At the r2SCAN-D4//ωB97X-D3(BJ) level, gaseous AlH3(C2H4) (name: (ethylene)trihydridoaluminium) (remark: not checked against measurements) shows a vertical ionization potential of 10.06 eV, an adiabatic IP (cation undergoes rearrangement) of 7.49 eV, an adiabatic electron affinity EA_ad of 0.95 eV and an anion vertical electron detachment energy (VEDE) of 2.14 eV.
At the r2SCAN-D4//ωB97X-D3(BJ) level, gaseous BiF5 (name: bismuth pentafluoride) (remark: not checked against measurements; an electronic state is unsure) shows a vertical ionization potential of 13.93 eV.
According to CCSD(T)//ωB97X-D3(BJ), gaseous SiHF (name: fluorosilylene) has a vertical ionization potential of 9.76 eV, an adiabatic ionisation potential (AIP) of 9.49 eV and an adiabatic electron affinity EA_ad of 0.68 eV.
At the ωB97M-V//ωB97X-D3(BJ) level, gaseous MoCl3Br (name: bromotrichloromolybdenum) (remark: not checked against measurements) shows a vertical ionization potential of 9.02 eV, an adiabatic ionisation potential (AIP) of 8.87 eV, a VEA of 2.15 eV, an adiabatic electron affinity EA_ad of 2.96 eV and an anion vertical electron detachment energy (VEDE) of 3.66 eV.
At the B2GP-PLYP-D3(BJ)//ωB97X-D3(BJ) level, gaseous AlH2(NHtBu) (name: (tert-butylamido)dihydridoaluminium) shows a vertical ionization potential of 8.88 eV.
At the CCSD(T)//ωB97X-D3(BJ) level, gaseous GaMe2(SMe) (name: (methanethiolato)dimethylgallium) (remark: not checked against measurements) shows a vertical ionization potential of 8.91 eV, an adiabatic ionisation potential (AIP) of 8.47 eV, an adiabatic electron affinity EA_ad of 0.16 eV and an anion vertical electron detachment energy (VEDE) of 1.09 eV.
According to B2GP-PLYP-D3(BJ)//ωB97X-D3(BJ), gaseous CoCl2(OH2) (name: aquadichlorocobalt) (remark: not checked against measurements) has a vertical ionization potential of 10.11 eV, an adiabatic ionisation potential (AIP) of 9.50 eV, a VEA of 1.80 eV, an adiabatic electron affinity (anion is a weakly bound complex of fragments) of 2.36 eV and a VDE (anion optimizes to a loose complex of fragments) of 3.31 eV.
According to ωB97M-V//ωB97X-D3(BJ), gaseous Se(NMe2)(OH) (name: (dimethylamido)(hydroxo)selenium) (remark: not checked against measurements) has a vertical ionization potential of 8.67 eV, an adiabatic ionisation potential (AIP) of 7.76 eV, an adiabatic electron affinity EA_ad of 0.21 eV and an anion vertical electron detachment energy (VEDE) of 2.00 eV.
At the PBE0-D3(BJ)//ωB97X-D3(BJ) level, gaseous TaF4(NHMe) (name: tetrafluoro(methylamido)tantalum) (remark: not checked against measurements) shows a vertical ionization potential of 10.26 eV, an adiabatic ionisation potential (AIP) of 9.18 eV, a VEA of 0.39 eV, an adiabatic electron affinity EA_ad of 0.69 eV and an anion vertical electron detachment energy (VEDE) of 1.40 eV.
At the B2GP-PLYP-D3(BJ)//ωB97X-D3(BJ) level, gaseous ZrF3 (name: zirconium trifluoride) shows a vertical ionization potential of 8.19 eV.
According to B2GP-PLYP-D3(BJ)//ωB97X-D3(BJ), gaseous GaH2(OMe) (name: dihydrido(methoxo)gallium) (remark: not checked against measurements) has a vertical ionization potential of 10.31 eV, an adiabatic ionisation potential (AIP) of 9.47 eV, an adiabatic electron affinity EA_ad of 0.17 eV and an anion vertical electron detachment energy (VEDE) of 1.05 eV.
According to CCSD(T)//ωB97X-D3(BJ), gaseous MoHF3 (name: trifluorohydridomolybdenum) (remark: not checked against measurements) has a vertical ionization potential of 9.88 eV, an adiabatic ionisation potential (AIP) of 9.54 eV, a VEA of 0.54 eV, an adiabatic electron affinity EA_ad of 1.51 eV and an anion vertical electron detachment energy (VEDE) of 2.56 eV.
According to r2SCAN-D4//ωB97X-D3(BJ), gaseous In(O)H (name: hydridooxoindium) (remark: not checked against measurements) has a vertical ionization potential of 9.27 eV, an adiabatic ionisation potential (AIP) of 9.02 eV, an adiabatic electron affinity EA_ad of 1.04 eV and an anion vertical electron detachment energy (VEDE) of 1.90 eV.
At the r2SCAN-D4//ωB97X-D3(BJ) level, gaseous TiCp2Cl (name: chlorobis(cyclopentadienyl)titanium) (remark: not checked against measurements) shows a vertical ionization potential of 6.64 eV, an adiabatic ionisation potential (AIP) of 6.65 eV, a VEA of 0.46 eV, an adiabatic electron affinity EA_ad of 0.76 eV and an anion vertical electron detachment energy (VEDE) of 0.91 eV.
At the CCSD(T)//ωB97X-D3(BJ) level, gaseous nPr (name: propyl radical) (remark: not checked against measurements) shows a vertical ionization potential of 8.38 eV and an adiabatic IP (cation undergoes rearrangement) of 7.28 eV.
According to CCSD(T)//ωB97X-D3(BJ), gaseous SiHF2Br (name: bromodifluorosilane) has a vertical ionization potential of 11.75 eV and an adiabatic ionisation potential (AIP) of 11.19 eV.
At the PBE0-D3(BJ)//ωB97X-D3(BJ) level, gaseous SiEt(NMe2)3 (name: tris(dimethylamino)(ethyl)silane) (remark: not checked against measurements) shows a vertical ionization potential of 7.23 eV and an adiabatic ionisation potential (AIP) of 6.92 eV.
According to ωB97M-V//ωB97X-D3(BJ), gaseous YCl3(AsH3) (name: (arsine)trichloroyttrium) (remark: not checked against measurements; an electronic state is unsure) has a vertical ionization potential of 11.07 eV.
According to r2SCAN-D4//ωB97X-D3(BJ), gaseous SbH2I (name: dihydridoiodoantimony) (remark: not checked against measurements) has a vertical ionization potential of 8.98 eV, an adiabatic ionisation potential (AIP) of 8.99 eV and an adiabatic electron affinity EA_ad of 1.44 eV.
At the ωB97M-V//ωB97X-D3(BJ) level, gaseous Se(NEtMe)(OH) (name: (ethylmethylamido)(hydroxo)selenium) (remark: not checked against measurements) shows a vertical ionization potential of 8.56 eV, an adiabatic electron affinity EA_ad of 0.23 eV and an anion vertical electron detachment energy (VEDE) of 2.03 eV.
At the ωB97M-V//ωB97X-D3(BJ) level, gaseous PbS2 (name: lead disulfide) (remark: not checked against measurements) shows a vertical ionization potential of 9.56 eV, an adiabatic ionisation potential (AIP) of 9.45 eV, a VEA of 1.13 eV and an adiabatic electron affinity EA_ad of 2.37 eV.
At the CCSD(T)//ωB97X-D3(BJ) level, gaseous CHCl3 (name: trichloromethane) shows a vertical ionization potential of 11.50 eV and an adiabatic ionisation potential (AIP) of 11.18 eV.
According to ωB97M-V//ωB97X-D3(BJ), gaseous SiMe2(NHMe) (name: dimethyl(methylamido)silicon) (remark: not checked against measurements) has a vertical ionization potential of 6.49 eV, an adiabatic ionisation potential (AIP) of 5.39 eV, a VEA of 0.16 eV, an adiabatic electron affinity EA_ad of 0.83 eV and an anion vertical electron detachment energy (VEDE) of 1.54 eV.
According to PBE0-D3(BJ)//ωB97X-D3(BJ), gaseous RhFCl2 (name: dichlorofluororhodium) (remark: not checked against measurements) has a vertical ionization potential of 10.44 eV and a VEA of 3.41 eV.
According to PBE0-D3(BJ)//ωB97X-D3(BJ), gaseous Hthd (name: 2,2,6,6-tetramethyl-3,5-heptanedione (enol)) has a vertical ionization potential of 8.62 eV and an adiabatic ionisation potential (AIP) of 8.20 eV.
According to ωB97M-V//ωB97X-D3(BJ), gaseous GaH3(C2H4) (name: (ethylene)trihydridogallium) (remark: not checked against measurements) has a vertical ionization potential of 10.47 eV, an adiabatic IP (cation undergoes rearrangement) of 7.96 eV, an adiabatic electron affinity EA_ad of 0.48 eV and an anion vertical electron detachment energy (VEDE) of 1.90 eV.
According to B2GP-PLYP-D3(BJ)//ωB97X-D3(BJ), gaseous GeCl3(OiPr) (name: trichloro(isopropoxy)germane) (remark: not checked against measurements) has a vertical ionization potential of 10.79 eV, a VEA of 0.13 eV, an adiabatic electron affinity EA_ad of 1.55 eV and an anion vertical electron detachment energy (VEDE) of 3.26 eV.
At the PBE0-D3(BJ)//ωB97X-D3(BJ) level, gaseous BMe(OMe) (name: methoxo(methyl)boron) (remark: not checked against measurements) shows a vertical ionization potential of 7.47 eV, an adiabatic ionisation potential (AIP) of 5.80 eV, an adiabatic electron affinity EA_ad of 0.01 eV and an anion vertical electron detachment energy (VEDE) of 0.26 eV.
At the ωB97M-V//ωB97X-D3(BJ) level, gaseous AlCl3(C2H4) (name: trichloro(ethylene)aluminium) (remark: not checked against measurements) shows a vertical ionization potential of 11.22 eV, a VEA of 0.02 eV, an adiabatic electron affinity EA_ad of 1.80 eV and an anion vertical electron detachment energy (VEDE) of 3.10 eV.
According to ωB97M-V//ωB97X-D3(BJ), gaseous PCl2 (name: phosphorus dichloride) (remark: not checked against measurements) has a vertical ionization potential of 8.68 eV, an adiabatic ionisation potential (AIP) of 8.50 eV, a VEA of 1.36 eV, an adiabatic electron affinity EA_ad of 1.62 eV and an anion vertical electron detachment energy (VEDE) of 1.81 eV.
According to B2GP-PLYP-D3(BJ)//ωB97X-D3(BJ), gaseous HNO3 (name: nitric acid) has a vertical ionization potential of 12.71 eV.
According to r2SCAN-D4//ωB97X-D3(BJ), gaseous ScCl3 (name: scandium trichloride) (remark: not checked against measurements) has a vertical ionization potential of 10.90 eV, an adiabatic ionisation potential (AIP) of 10.65 eV, a VEA of 1.61 eV, an adiabatic electron affinity EA_ad of 1.83 eV and an anion vertical electron detachment energy (VEDE) of 2.09 eV.